DFT results

With DFT-PBEsol, we obtain for neutral antisite Ag on the Al sublattice in Al₄AgNiCo₂ (space group Cmmm) (pure-element reservoirs, 32-atom supercell) a formation enthalpy of 1.37 eV. Calculations on AgTa₈ (space group I4/mmm) with DFT-PBEsol yield a wavenumber of the lowest-lying optical phonon at the Brillouin zone centre (negative if imaginary) of 82.56 1/cm. With mBEEF, we obtain for neutral antisite Ir on the Cu sublattice in CuIr₃ (space group P4/mmm) (32-atom host supercell) an electronic density of states near the Fermi level (within about 0.4 eV) of 0.864 states/eV per atom. With PBEsol+D3(BJ), we obtain for a neutral O monovacancy (6-fold site) in Li₆PO₅Br (space group F4̄3m) (52-atom host supercell) a theoretical widest band gap in the vicinity of the Fermi level of 3.344 eV and a theoretical HOMO-LUMO energy gap ΔE_HL of 2.333 eV. With DFT-PBEsol, we obtain for a (110)-oriented slab of IrTiO₄ (~9 Å thick ({100} of the parent tetragonal lattice), outermost O replaced by S) an average nearest-neighbor distance ⟨d_NN⟩ of 1.950 Å, a thickness between the outermost atoms of 10.47 Å and a nearest-neighbour separation between a substitutional atom and the host film of 2.194 Å. With BEEF-vdW, we obtain for the PtRb₂Te₂ (100) surface (space group Immm) (6.0 Å thick) a theoretical bandgap energy of 0.00 eV. With DFT (r2SCAN), we obtain for a neutral S vacancy (site 5 of 5) in Cd2Zn6S5Se3 (space group P3m1) (48-atom cell) a theoretical widest band gap in the vicinity of the Fermi level of 1.410 eV and a theoretical HOMO-LUMO energy gap ΔE_HL of 1.410 eV. Calculations on a Ge dopant on an Al site in AlGa₂In₂N₅ (space group Cm) (14.3% Ge-doped) with DFT (r2SCAN) yield a unit-cell parameter a of 10.93 Å, a b of 3.292 Å, a lattice parameter c of 8.135 Å, a mean dopant–neighbour distance over the 4 closest atoms of 1.901 Å and a ΔV_atom/V_atom of 0.555 %. With mBEEF, we obtain for MnTaGe (space group P6̄2m) an electronic density of states near the Fermi level (within about 0.4 eV) of 0.718 states/eV per atom, a DOS spin polarization near E_F of -24.62 % and a highest spin magnetic moment among all atomic sites of 3.032 μ_B. Calculations on CuSr₂Sb (space group I4/mmm) with DFT (r2SCAN) yield a V/N of 30.2 A^3/atom. Calculations on the PdPb₂Cl₆ (001) surface (space group P2₁/c) (8.1 Å thick) with r2SCAN+rVV10 yield a VBM depth below vacuum of 6.79 eV. Calculations on a neutral Mo monovacancy (site 4 of 5) in Mo₅WC₃ (space group Cm) (36-atom host supercell) with DFT (r2SCAN) yield an average nearest-neighbor outward relaxation at the defect site of -0.048 Å and a maximum host-atom displacement of 0.076 Å.